First-principles data

At the DFT (r2SCAN) level, La2InGaC2O2 (space group P3m1) shows a bulk modulus K of 125 GPa.
At the SevenNet-0+D3(BJ) (machine-learned potential) level, CsCdCO3F (space group P-6m2, No. 187) shows a bulk modulus K of 58 GPa.
At the DFT (r2SCAN) level, YGaO3 (space group Imma, No. 74) shows a bulk modulus K of 190 GPa.
According to DFT (r2SCAN), Hg3S2Se (space group R3m, No. 160) has a bulk modulus K of 55 GPa.
At the DFT (r2SCAN) level, SrPdIn (space group P-62m, No. 189) shows a bulk modulus K of 58 GPa.
At the DFT-PBEsol level, UAgSn (space group P6_3/mmc, No. 194) shows a bulk modulus K of 102 GPa.
According to PET-OMAD-S (machine-learned potential), Al3Sb2Se (space group Immm, No. 71) (keeping the Sc3Sb2Se lattice) has a bulk modulus K of 43 GPa.
At the MACE-MPA-0 (machine-learned potential) level, CdRu2P (space group Cmcm, No. 63) (remark: doubtful: it relaxed to a cell whose proportions differ from the given one's by over 8%) shows a bulk modulus K of 138 GPa.
According to PET-MAD-S 1.6 (machine-learned potential), K3RbHgP2 (space group R3m, No. 160) has a bulk modulus K of 18 GPa.
According to PET-MAD-S 1.6 (machine-learned potential), BeZnPb2As4 (space group P1, No. 1) has a bulk modulus K of 56 GPa.
At the DFT-PBEsol level, TaNi4Al3 (space group P4/mmm) shows a bulk modulus K of 187 GPa.
According to PET-OMat-S+D3(BJ) (machine-learned potential), HfGeSeTe3 (space group Cmc2_1, No. 36) has a bulk modulus K of 37 GPa.
According to hybrid DFT (HSE06), TiMo15 (space group Pm-3m, No. 221) has a bulk modulus K of 279 GPa.
According to PET-OMat-S (machine-learned potential), Co2Pt3 (space group R-3m, No. 166) has a bulk modulus K of 220 GPa.
At the GFN1-xTB (tight binding) level, Pb3HgTe4 (space group R-3m, No. 166) (remark: doubtful: the cell is unstable against strain in DFT) shows a bulk modulus K of 88 GPa.
According to PET-MAD-S 1.6 (machine-learned potential), TaW7 (space group Immm, No. 71) has a bulk modulus K of 222 GPa.
At the MACE-MPA-0 (machine-learned potential) level, TiNbMo2N4 (space group P-3m1) shows a bulk modulus K of 325 GPa.
At the PET-OMat-S (machine-learned potential) level, V2RhPt (space group P4/mmm) shows a bulk modulus K of 225 GPa.
According to rigid-ion Morse (force field), AlFeO3 (space group R-3c, No. 167) has a bulk modulus K of 204 GPa.
According to DFT-PBEsol, CuIn3As2S2 (space group P-4m2) has a bulk modulus K of 65 GPa.
At the PET-OMat-S (machine-learned potential) level, LaRu2Zn2C (space group P4/mmm) shows a bulk modulus K of 143 GPa.
At the DFT-PBEsol level, Ta2TiMo9 (space group Immm, No. 71) shows a bulk modulus K of 255 GPa.
At the MACE-MPA-0 (machine-learned potential) level, MnFe3B4 (space group C2/c, No. 15) shows a bulk modulus K of 220 GPa.
According to SevenNet-0 (machine-learned potential), Ru5Ni3 (space group Cmmm, No. 65) has a bulk modulus K of 252 GPa.